First-principles data

The (101) surface of Nb5S4 in I4/m (9.3 Å film) was studied in hybrid DFT (HSE06), where its work function equals 3.65 eV.
Within DFT (r2SCAN), the (11-20) surface of Y2CS in P63/mmc (9.2 Å film) is found to have a surface energy of 1.64 J/m².
As on the Te site (AsTe) in Cu₂ZnSiS₂Te₂ in Fmm2, no. 42 (substitution level 1/8) was studied in SevenNet-0 (machine-learned potential), where its substitution energy equals 0.23 eV.
In5Al2As4Sb3 in Cm was studied in PBEsol0, where its theoretical widest gap near the Fermi level equals 0.821 eV and its theoretical gap between filled and empty levels equals 0.821 eV.
N on the C site (NC) (site 4 of 4) in hafnium tantalum carbide Hf₅Ta₂C₇ in C2/m, no. 12 (substitution level 1/21) was studied in PET-MAD-S 1.6 (machine-learned potential), where its substitution energy equals -2.00 eV.
Ag₂ZnGeSe₃Te in Amm2, no. 38 was studied in DFT (r2SCAN), where its theoretical band gap equals 0.00 eV.
Within hybrid DFT (HSE06), the (0 1 0) facet of lead zinc sulfide Pb₃Zn₂S₅ in C2/m, no. 12 (film 8.2 angstroms in thickness) is found to have an ionization potential of 5.41 eV.
Ti3Ta2Ru4Co in P4mm was studied in PET-OMat-S (machine-learned potential), where its elastic constant C44 equals 75.95 GPa, its Poisson's ratio (Hill average) equals 0.340, its longitudinal speed of sound in a polycrystal equals 5.332 km/s, its transverse speed of sound in a polycrystal equals 2.628 km/s and its elastic Debye temperature equals 357.1 K.
Within hybrid DFT (HSE06), Al on the Zn site (AlZn) (site 1 of 5) in mercury zinc selenide HgZn₅Se₆ in P1, no. 1 (substitution level 1/20) is found to have a theoretical widest gap near the Fermi level of 1.537 eV and a theoretical gap between filled and empty levels of 0.000 eV.
Within SCAN+rVV10, the (1 1 0) facet of intermetallic BaSr₂Zn in P4mm, no. 99 (film 11.4 angstroms in thickness) is found to have a work function of 2.67 eV.
Within PET-OMat-S (machine-learned potential), a neutral Ta antisite on the Si site (TaSi) (site 2 of 2) in LaSi₂TaO₈ in I4̄, no. 82 (24-atom simulation cell, with respect to the elemental phases) is found to have a formation energy of 0.89 eV.
The (0 0 1) facet of vanadium silver sulfide V₄AgS₈ in I4̄m2, no. 119 (film 4.8 angstroms in thickness) was studied in DFT-PBEsol, where its surface energy equals 0.39 J/m².
Within HSE12, the (0 0 1) facet of monoclinic ZnAs₂ (film 3.9 angstroms in thickness) (remark: doubtful: it includes the strain energy of another functional's geometry) is found to have a surface energy of 0.53 J/m².
Sn on the As site (SnAs) in lautite (CuAsS) (substitution level 1/16) was studied in hybrid DFT (HSE06), where its density of states within about 0.4 eV of the Fermi level equals 0.111 states/eV per atom.
Pb on the Al site (PbAl) in scandium indium aluminum nitride ScIn₂AlN₄ in R3m, no. 160 (substitution level 1/4) was studied in r2SCAN+rVV10, where its substitution energy equals 5.94 eV.
the nickel arsenide Ni₅As in C2/m, no. 12 was studied in DFT (r2SCAN), where its formation energy equals -0.06 eV per atom.
Ti3MoC3N in R3m was studied in DFT (LDA), where its density of states within about 0.2 eV of the Fermi level equals 0.379 states/eV per atom.
Ta2W2C3Si in C2/m was studied in DFT-PBEsol (remark: without LO-TO splitting), where its highest zone-center phonon frequency equals 682 cm⁻¹.
Within DFT-PBEsol, intermetallic Yb₂Pd₃Ir in R3̄m, no. 166 (remark: doubtful: two programs disagree under PBEsol) is found to have a formation energy of -0.63 eV per atom.
Within HSE06+D3(BJ), Ga₇AlTe₂Se₆ in P3m1, no. 156 is found to have a theoretical widest gap near the Fermi level of 1.538 eV and a theoretical gap between filled and empty levels of 1.538 eV.
Within rVV10, a sheet of TaMoS3Te in P2/m (2 layers) is found to have a density of states within about 0.2 eV of the Fermi level of 0.569 states/eV per atom.
Within DFT (r2SCAN), the magnesium aluminum germanide Mg₄Al₇Ge in C2, no. 5 (middle pair) (remark: doubtful) is found to have an interaction energy of the pair (negative for attraction) of 0.028 eV.
Al substituting for Ga (5-fold site) in Ca2Pt4AgGa3 in P-4m2 (1 in 12) was studied in DFT (r2SCAN), where its lattice constant a equals 4.114 Å, its lattice constant c equals 11.16 Å, its mean distance from the doped site to its 5 nearest neighbours equals 2.461 Å and its change in volume per atom equals -0.023 %.
A neutral vacant C site (VC) (next to 6 Hf) in Hf₃MoC₂Si₂ in P3m1, no. 156 (32-atom simulation cell, with respect to the elemental phases) was studied in DFT (r2SCAN), where its formation energy equals 3.39 eV.